First-principles data

At the HSE06 level, W_{Hf}-V_{O} in m-hafnium dioxide (charge -1, spin 3/2, on the O site with 3 Hf at a mean 2.08 Å, about C1 symmetry, nucleus: Hf with 7 O at 2.07 to 2.27 Å, 3.51 Å from the atom with the most spin) (remark: hardly checked against measurements for such a metal; the isotropic part lacks core polarization) shows a ¹⁷⁷Hf A-tensor eigenvalue of smallest magnitude of 3.34 MHz, a ¹⁷⁷Hf HFC principal value Aii (second largest in magnitude) of 3.66 MHz and a largest-magnitude principal value of the ¹⁷⁷Hf hyperfine tensor of 4.42 MHz.